rock-salt CdO (100) with a rhombohedral ZnCO3 (10-14) overlayer; r²SCAN+rVV10 with HSE06 band edges; valence band discontinuity ΔEv (positive if higher in ZnCO3) -1.89 eV; conduction band discontinuity ΔEc (positive if higher in ZnCO3) 3.07 eV
monolayer MoTe2 on ZrN(100); r²SCAN+rVV10 with HSE06 band edges (remark: this method failed a lab check: a barrier's change between two contacts, against spectra); Schottky barrier height for electrons 0.467 eV; Schottky barrier height for holes 0.909 eV
cubic ZrO2 (110) with a monoclinic TaON (100) overlayer; r²SCAN+rVV10 with HSE06 band edges; valence band discontinuity ΔEv (positive if higher in TaON) -0.55 eV; conduction band discontinuity ΔEc (positive if higher in TaON) -2.47 eV
cubic BaF2 (110) deposited on cubic TiN (100); r²SCAN+rVV10 (remark: an idealized interface; this method failed its lab check); clamped-ion inverse interface capacitance 3.6 m²/F; extra SiO₂-equivalent thickness with electronic screening only 1.3 Å
cubic ErNiSb (100) deposited on tetragonal LaOF (001); r²SCAN+rVV10; work of separation (WoS) 1.33 J m-2; shortest distance across the interface 2.18 Å; interfacial dipole energy 0.40 eV
orthorhombic BaSiO3 (001) deposited on tetragonal Bi2O2Se (112); r²SCAN+rVV10; work of separation (WoS) 0.85 J m-2; shortest distance across the interface 2.35 Å; interfacial dipole energy -1.25 eV
monolayer SnSe2/Y (0001) interface; r²SCAN+rVV10 (remark: the sheet didn't stay whole); unrelaxed work of separation W_sep 8.464 J m-2; interface distance d 0.974 Å; contact work function 3.335 eV; vacuum level shift on adding the 2D layer 1.676 eV
amorphous Al0.7Y0.3O1.09N0.27 on GaN; r²SCAN with hybrid band edges (remark: a learned potential made the glass; this method failed a lab check: barrier for electrons); conduction band discontinuity ΔEc (positive if higher in Al0.7Y0.3O1.09N0.27) 1.552 eV
bcc W (110) deposited on hexagonal AlN (11-20); r²SCAN+rVV10 (remark: this method failed a lab check: work of separation); work of separation (WoS) 2.53 J m-2
zinc-blende ZnTe (110) with a chalcopyrite ZnSnSb2 (110) overlayer; r²SCAN+rVV10 with dielectric-dependent hybrid r²SCAN band edges (remark: not checked against measurements); valence band discontinuity ΔEv (positive if higher in ZnSnSb2) 0.95 eV; conduction band discontinuity ΔEc (positive if higher in ZnSnSb2) -1.03 eV
Ti3W on amorphous HfO2; r2SCAN meta-GGA (remark: a learned potential made the glass; this method failed a lab check: effective work function on HfO₂); effective metal work function 3.589 eV
CaMg2 on GaN (000-1); r2SCAN meta-GGA; interface energy 0.63 J m-2
orthorhombic Cu2GeTe3 (010)/tetragonal InGaSb2 (001) [zincblende (100)] interface; r²SCAN+rVV10 with HSE06 band edges (remark: this method failed a lab check: a barrier's change between two metals on one substrate); Schottky barrier height for electrons 0.37 eV; Schottky barrier height for holes -0.25 eV
crystalline IrNi in contact with amorphous Al2O3, with 2 O/nm² at the interface; r2SCAN meta-GGA (remark: a learned potential made the glass); vacuum work function of the electrode cleaved from the insulator 5.665 eV; unrelaxed work of separation 1.461 J m-2
ZrSi2 on Si (110), with Te segregated at the interface; r²SCAN with HSE06 band edges (remark: this method failed its lab check); Schottky barrier height for electrons 0.40 eV; Schottky barrier height for holes 0.72 eV
tetragonal ZnSnAs2 (110) with a tetragonal ZnGeAs2 (110) overlayer; HSE06 hybrid DFT (remark: not checked against measurements); valence band discontinuity ΔEv (positive if higher in ZnGeAs2) -0.01 eV; conduction band discontinuity ΔEc (positive if higher in ZnGeAs2) 0.37 eV
tetragonal TiAlN2 (001) [rock salt (100)] deposited on orthorhombic BaTiO3 (100); r²SCAN+rVV10 (remark: this method failed a lab check: work of separation); work of separation (WoS) 4.13 J m-2
P-421m BaS3(100) on P43212 Cu2S(102); r²SCAN+rVV10; work of separation (WoS) 0.68 J m-2; shortest distance across the interface 2.27 Å; interfacial dipole energy -0.50 eV
rhombohedral Ni3C (01-12) deposited on rhombohedral AlF3 (11-20); r²SCAN+rVV10 (remark: this method failed a lab check: work of separation); work of separation (WoS) 0.61 J m-2
Si1−xGex (x = 0.9375)/Si (substrate: Si(001)); HSE06 with spin–orbit coupling; conduction band discontinuity ΔEc (positive if higher in Si) -0.360 eV; valence band discontinuity ΔEv (positive if higher in Si0.0625Ge0.9375) 0.984 eV; calculated bandgap of Si0.0625Ge0.9375 0.498 eV; calculated bandgap of Si 1.123 eV
VIr on InAs (001); r²SCAN with HSE06 band edges (remark: this method failed its lab check); Schottky barrier height for electrons -0.39 eV; Schottky barrier height for holes 0.64 eV
hexagonal Nb2GaC (10-10) deposited on cubic SrTe (100); r²SCAN+rVV10; shortest distance across the interface 2.82 Å; interfacial dipole energy 0.91 eV
rhombohedral Ni3Se2 (01-12) deposited on monoclinic ZrS3 (001); r²SCAN+rVV10 (remark: this method failed a lab check: work of separation); work of separation (WoS) 0.22 J m-2
Si→Bi substitution at the Ti5Si3(0001)/Si(111) junction interface, 1.95×10¹⁴/cm²; HSE06 hybrid DFT (remark: a nearly equal site gives another shift; the contact is strongly strained; this method puts another site lower; an idealized interface; the same calculation in r2SCAN failed its lab check); energy on the substitutional site in the interior of Si relative to the main interface site 1.27 eV; energy at the substitutional site in the third Si atomic layer relative to the main interface site 0.42 eV; dopant energy on the Si lattice site in the second Si atomic layer from the interface, relative to the primary interface site 0.00 eV; E(Si site, 1st atomic layer of Si) − E(main interface site) -0.10 eV; ΔE (substituting for Si in bulk Ti5Si3, relative to the main interface site) 1.04 eV